Computed values

bare m-HfO2(-111) surface, Si atom (bonded to 3 H and N; one of 2 alike) of intact adsorbed trisilylamine, coverage 0.76 per nm²
functional: r2SCAN ΔSCF on r2SCAN+rVV10 geometries
remark: not checked against measurements; at best metastable, as a reacted form is lower
shift in Si 2p3/2 binding energy from that of Si bonded to 3 H and N in SiH3(NSi2H6) vapor: -0.69 eV
initial-state effect on the Si 2p3/2 BE shift relative to the Si atom bonded to 3 H and N in SiH3(NSi2H6) vapor: 0.69 eV
final-state part of the Si 2p3/2 binding-energy shift vs. Si bonded to 3 H and N in gas-phase SiH3(NSi2H6): -1.38 eV

beta-gallium sesquioxide, nearest-neighbor Li_Ga–Fe_Ga pair, in its lowest form at each charge
functional: r2SCAN
remark: the supercell may bias an open shell's anisotropy; not checked against measurements
lowest principal value of the defect elastic dipole, q = -2, Fermi energy at the valence-band maximum (expansion positive): 5.7 eV
middle of the three eigenvalues of the elastic dipole P, charge state q = -2, Fermi level pinned at the VBM, P > 0 for expansion: 6.0 eV
largest elastic dipole eigenvalue at charge -2, Fermi energy at the valence-band maximum (positive if the lattice expands): 6.6 eV

the reaction Ru(dmpd)2* + O* → Ru(CH3C(CH2)CHC(CH2)CH2)(dmpd)* + OH* on Ru(10-15) precovered with 5.9 O per nm², 1.69 nm² cell, dmpd: 2,4-dimethylpentadienyl
functional: RPBE//rev-vdW-DF2
remark: the layer rearranges into a higher form than its reference, and a lower one may exist; the search may have missed a lower arrangement of the layer
E_a relative to separately adsorbed reactants: 1.12 eV

aqueous Si(OH)2F-OSi(OH)3 + H3PO4 reaction (Si–O cleavage, SiO2 cluster model), 6 further explicit waters, etchant at 1 mol/L, associative path
functional: LC-ωPBE-D3(BJ)/SMD//B3LYP-D4
remark: this method missed its lab check; the change with temperature is unreliable
decadic logarithm of the Eyring–Polanyi rate per bond in s⁻¹ at 80 °C with etchant at 1 mol dm⁻³: 2.4
decadic logarithm of the Eyring–Polanyi rate per bond in s⁻¹ at 160 °C with etchant at 1 mol dm⁻³: 2.0

hafnium zirconate in #7, nearest-neighbor W_Hf–Al_Hf pair, polar orthorhombic phase, Hf and Zr in alternate (001) planes, charge -2, spin 3/2, about C1 symmetry, nucleus: W with 6 O at 2.07 to 2.17 Å, part of the defect and with the most spin
functional: DD-PBE0 on HSE06 geometries
remark: transition-metal guests' couplings missed their lab check; the orbital term is left out, and may be large; the isotropic part lacks core polarization
dipolar hyperfine constant T(¹⁸³W) (A∥ = A_iso + 2T): 2.78 MHz

2×1-reconstructed (100) face of silicon with one hydrogen atom chemisorbed on every dimer atom, band of the antisymmetric deformation of CH3 bonded to C (mixed with the antisymmetric deformation of CH3 bonded to O; 4 modes per cell) at the reacting site after the step Si-H* + Hf(MeCp)2Me(OMe) → Si-Hf(MeCp)2(OMe)* + CH4, 1.2 nm² cell
functional: rev-vdW-DF2
remark: the product may have lower forms
intensity-weighted band centre (harmonic): 1442 cm^-1

a single Ni adatom on α-cristobalite SiO2(101) with 2.4 OSiMe3 and 2.4 OH per nm², unreacted with the surface
functional: HSE06+D3(BJ)//r2SCAN+rVV10
remark: the same calculation in r2SCAN+rVV10 missed its lab check; may include a change of the surface itself; an atom lies within the surface; rests on an intact structure that is metastable against reacting with the surface
adsorption energy relative to the isolated gas-phase atom (positive = exothermic): 0.88 eV

bilayer of PtSSe (Se-Pt-S from the bottom) on PtSSe (S-Pt-Se from the bottom) in AbC AcB stacking, sites lettered from the bottom, anions in capitals
functional: optB86b-vdW
remark: not checked against measurements
electrostatic potential difference (vacuum above minus vacuum below): 82.7 mV
interlayer shear frequency ω_S in the rigid-layer model: 18.1 cm^-1
interlayer breathing mode of rigid layers: 26.8 cm^-1
interlayer electrostatic potential difference (top minus bottom, averaged over each layer's atoms): 73.1 mV

solid Fe(C5H4Br)2 (C5H4Br has SMILES Brc1ccc[cH-]1), molecular crystal, space group P21, 2 formula units per primitive cell
functional: r2SCAN+rVV10//rev-vdW-DF2
remark: the same calculation in rev-vdW-DF2 missed its lab check on differences between like compounds; melting and decomposition are ignored
log₁₀[p_vap(25 °C)/Pa]: -1.5
log₁₀[p_vap(50 °C)/Pa]: -0.1
log₁₀[p_vap(100 °C)/Pa]: 2.0
log₁₀[p_vap(150 °C)/Pa]: 3.6
temperature at which the vapour pressure of the solid reaches 1 Torr: 377 K

α-PdCl2(110), reaction Pd* + 2 Cl* + en(g) → Pd vacancy + PdCl2(en)(g) (en = ethylenediamine) at a top Pd atom (originally bonded to 4 Cl), 1.55 nm² cell
functional: RPBE//r2SCAN+rVV10
remark: not checked against measurements
overall reaction energy, normalised to the number of atoms removed: 0.03 eV

amorphous In-Zn oxide (In:Zn = 5:1), O atom (bonded to 3 In and 1 Zn; 3.19 Å from the defect) at an O vacancy holding one H (charge +1; as H on metal; the missing O was bonded to 3 In; nearest metals In at 2.1 Å, In at 2.3 Å, In at 2.4 Å, Zn at 3.1 Å and In at 3.8 Å)
functional: LAK on r2SCAN geometries
remark: such values missed their lab check; a learned potential made the glass; the sign means little, as η is near 1
¹⁷O C_Q: 0.98 MHz

thermal ALD of ZrSi2 on Si-terminated ZrSi2(021) (axes c < a < b) from ZrF4, then SiH3N(CH3)2, doses: 10 Pa for 2 s then 100 Pa for 10 s, with 5 s purges
functional: a mean-field microkinetic model on RPBE//rev-vdW-DF2 (worse than guessing on published processes)
remark: this model missed its lab check; saturation is unsure, as dense layers rebuild the surface; no growth of ZrSi2; that may be false, as this functional puts deposition too far uphill
net growth per cycle (GPC) of Si at 400 °C: 0.0088 atoms/nm²
net growth per cycle (GPC) of Zr at 400 °C: 0.0089 atoms/nm²

initially bare Mo(110), then modified (added S: 7.2 per nm²), recoil ejection of MoS from the surface, kick along the outward normal to the group MoS as a whole with ligands that it shared with its neighbours, which has 10 Mo-Mo, 1 Mo-S and 3 S-Mo bonds to the surface and whose Mo lies 1.72 Å below the highest atom, 0.84 nm² cell at 0 K
functional: r2SCAN molecular dynamics
remark: this method missed its lab check on differences between elements' cohesive energies; it passes close to another atom; the threshold for a recoil of one of its atoms alone could be quite different
critical recoil energy: 11.1 eV
threshold recoil energy normalized to the frozen-atom removal energy: 1.09

silicon vacancy near the interface between SiO2 and Si0.75Ge0.25(110) strained to the Si lattice, 8.5 Å into the Si0.75Ge0.25 from interface 2, at a site bonded to 1 Ge + 3 Si
functional: HSE06
remark: one site in one model; one charge is only metastable; a nearby site is lower; a lower state of another sort isn't counted; this method missed its lab check
thermodynamic charge transition level ε(+1/0) referenced to the Si0.75Ge0.25 valence band maximum: -0.27 eV
E_c − E(+1/0), Si0.75Ge0.25: 1.16 eV
trap energy E_T − E_V for the +1/0 transition, with respect to the a-SiO2 valence band: 3.58 eV
depth of the (+1/0) defect level below the conduction band edge of amorphous SiO2: 3.89 eV

Ta(110) (clean surface), ordered monolayer of the phosphonic acid C11H23O3P (R-PO(OH)2 → RPO3H* + ½ H2, R = undec-10-enyl), 3.72 molecules per nm², 2 per cell
functional: optB88-vdW on rev-vdW-DF2 geometries
remark: not checked against measurements; noisy by about 0.05 eV
work function of the surface without the monolayer: 4.98 eV

alpha-aluminum(III) oxide in #167, nearest-neighbor Cl_O–Ca_Al pair, in its lowest form at each charge
functional: HSE06
remark: not checked against measurements
double donor level (2+/+) above E_v: 0.32 eV
shift per unit pressure of the (+2/+1) defect level measured from the valence band edge, E_T − E_V: -9 meV/GPa
pressure coefficient of the (+2/+1) transition level relative to the conduction band, as depth below the CBM: 61 meV/GPa